{"compound": "complex of one sulfur vacancy and 2 hydrogen atoms near the interface of amorphous HfO₂ on single-layer MoS₂", "system": "z = 1.5 Å into the MoS₂ monolayer, with z = 0 at interface 1", "method": "HISS", "remark": "one site in one model; one charge is only metastable; its depth differs with its charge; the same calculation in HSE06 missed its lab check", "CTL (0/-1) referenced to the VBM of single-layer MoS₂ [eV]": 2.53, "CTL (-1/-2) referenced to the VBM of single-layer MoS₂ [eV]": 2.97}
{"compound": "vacant O site near the amorphous SiO₂/monolayer MoS₂ interface", "system": "d = 3.5 Å from interface 2 into a-SiO₂, local coordination 2 × Si", "method": "HISS", "remark": "one site in one model; includes a wider rearrangement of the stack; not converged with the cell's size; the same calculation in HSE06 missed its lab check", "CTL (+2/0) referenced to the VBM of single-layer MoS₂ [eV]": 0.39}